Simulation summary

Task: estimate the DFT (PBE) result for monoclinic ZrLi2O3.
Answer: Zr–neighbour distance averaged over the 6 closest atoms 2.110 angstrom

Task: estimate the r2SCAN meta-GGA result for Hf3ZrNbC3N2 (space group Imm2).
Answer: Zr–neighbour distance averaged over the 6 closest atoms 2.305 angstrom

Task: estimate the DFT (PBE) result for ordered Li2Hf0.5Zr0.5O3 (space group C2).
Answer: Zr–neighbour distance averaged over the 6 closest atoms 2.110 angstrom and Hf–neighbour distance averaged over the 6 closest atoms 2.091 angstrom

Task: estimate the DFT (PBE) result for ZrHf2CaBa2O9 (space group Amm2).
Answer: Zr–neighbour distance averaged over the 6 closest atoms 2.101 angstrom

Task: estimate the DFT (PBEsol) result for Ti2ZrN3 (space group C2/c).
Answer: Zr–neighbour distance averaged over the 6 closest atoms 2.209 angstrom

Task: estimate the DFT (PBEsol) result for ordered Ba0.5Sr0.5Hf0.5Zr0.5O3 (space group Pmmm).
Answer: Zr–neighbour distance averaged over the 6 closest atoms 2.075 angstrom

Q: What does DFT (PBEsol) give for ordered Hf0.25Zr0.25Ti0.5O2 (space group Cm)?
A: The Zr–neighbour distance averaged over the 6 closest atoms is 2.068 angstrom and the Hf–neighbour distance averaged over the 6 closest atoms is 2.048 angstrom.

Q: What does DFT (PBEsol) give for SnZrGeSiO8 (space group Imm2)?
A: The Zr–neighbour distance averaged over the 6 closest atoms is 2.063 angstrom.

Task: estimate the r2SCAN meta-GGA result for ordered Hf0.5Zr0.5TiNbN3 (space group C2).
Answer: Zr–neighbour distance averaged over the 6 closest atoms 2.227 angstrom and Hf–neighbour distance averaged over the 6 closest atoms 2.189 angstrom

Q: What does DFT-LDA give for Zr2CN (space group C2/m)?
A: The Zr–neighbour distance averaged over the 6 closest atoms is 2.296 angstrom.

Task: estimate the DFT (PBEsol) result for SnZr2PbO8 (space group Cmm2).
Answer: Zr–neighbour distance averaged over the 6 closest atoms 2.101 angstrom